First-principles data

Formula, Space group, Case, Method, Result
Pt2Ta5V, P-4m2, -, LAK, density of states within about 0.2 eV of the Fermi energy 0.703 states/eV per atom; spin polarisation in the vicinity of the Fermi level 0.98 %; largest local magnetic moment (spin contribution) 1.397 μB
Ba2CuO2F2, I4/mmm, -, PBEsol, density of states within about 0.2 eV of the Fermi energy 0.105 states/eV per atom; arithmetic mean of the Voigt and Reuss shear moduli 38.48 GPa; VRH-averaged elastic modulus E 100.9 GPa; elastic stiffness c11 169.2 GPa; elastic stiffness c12 69.35 GPa; elastic stiffness c13 48.96 GPa
1T-VSe2, P-3m1, +1% uniaxial strain along [0001], AM05+SOC, density of states within about 0.2 eV of the Fermi energy 0.621 states/eV per atom; largest local magnetic moment (spin contribution) 0.639 μB; maximum absolute site-resolved orbital moment m_orb 0.006 μB
Ti2WCu, P4/mmm, on the lattice of Ti2WAl, r2SCAN-L, density of states within about 0.2 eV of the Fermi energy 1.032 states/eV per atom; average band velocity magnitude at EF 3.126 10⁵ m/s
IrIn6, P4/mmm, -3% biaxial strain in the (110) plane, LDA, density of states within about 0.2 eV of the Fermi energy 0.439 states/eV per atom
InGa2Se2, R3m, -, SG4, density of states within about 0.2 eV of the Fermi energy 0.298 states/eV per atom
S4Te2Zr3, P3m1, -, LDA, density of states within about 0.2 eV of the Fermi energy 0.269 states/eV per atom
AsPbSbZn, Cc, same cell size and shape as ZnSnAsSb, PBEsol, density of states within about 0.2 eV of the Fermi energy 0.093 states/eV per atom
VWAl, Cmcm, -, r²SCAN, "density of states within about 0.2 eV of the Fermi energy 0.413 states/eV per atom; directionally averaged bare plasma frequency 4.296 eV; bulk resistivity × MFP, directional mean 14.91 10⁻¹⁶ Ω m²"
HfNbS2Te2, P3m1, -, LDA, density of states within about 0.2 eV of the Fermi energy 0.578 states/eV per atom
In2NiPd, P4/mmm, same cell size and shape as Mg2PdNi, SCAN, density of states within about 0.2 eV of the Fermi energy 0.366 states/eV per atom; average band velocity magnitude at EF 8.340 10⁵ m/s; largest local magnetic moment (spin contribution) 0.000 μB
Zr2ZnC, P63/mmc, -, r²SCAN, density of states within about 0.2 eV of the Fermi energy 0.680 states/eV per atom